DFT results

Within DFT-r2SCAN, a (010)-oriented surface of Cd₄ZnS₄Se (space group #44) (6.1 Å slab) is found to have a calculated minimum direct band gap of 1.915 eV.
Within HSEsol, a (100)-oriented surface of ScCo₄Sb₂ (space group #136) (10.9 Å slab) is found to have a density of states within about 0.2 eV of the Fermi energy of 0.162 states/eV per atom, a spin polarization near EF of 36.95 % and a maximum local spin moment of 2.100 μB.